First-principles data

At the r2SCAN+rVV10 level, CuSbAs2 (P-4m2) shows a shear modulus of elasticity of 28 GPa and a Young's modulus (Y) of 74 GPa.